1. the product complex of the gas-phase protolysis Ti(N(CH3)2)4 + CH3CH(CH3)OH → Ti(CH3CH(CH3)O)(N(CH3)2)3 + HN(CH3)2, singlet: ωB97X-D3(BJ) d(H–N) for the bond formed by the reaction 1.01 Å, Mayer bond index of the H-N bond that the reaction creates 0.94